Simulation summary

DD-RSH-CAM predicts that an iodine-on-selenium substitution in GeAsSe (Pnna, #52) has a distance from the I atom to its nearest neighbour, Ge (charge +1) of 2.62 Å, a displacement of the I atom from the lattice site (charge +1) of 0.13 Å, a distance from the I atom to its nearest neighbour, Ge (charge -1) of 2.55 Å and a displacement of the I atom from the lattice site (charge -1) of 0.22 Å. DD-RSH-CAM gives a substitutional iodine impurity in diamond-cubic Ge (Fd-3m, #227) a distance from the I atom to its nearest neighbour, Ge (charge +2) of 2.78 Å, a displacement of the I atom from the lattice site (charge +2) of 0.07 Å, a distance from the I atom to its nearest neighbour, Ge (charge +1) of 2.79 Å, a displacement of the I atom from the lattice site (charge +1) of 0.07 Å, a distance from the I atom to its nearest neighbour, Ge (charge 0) of 2.73 Å and a displacement of the I atom from the lattice site (charge 0) of 0.93 Å.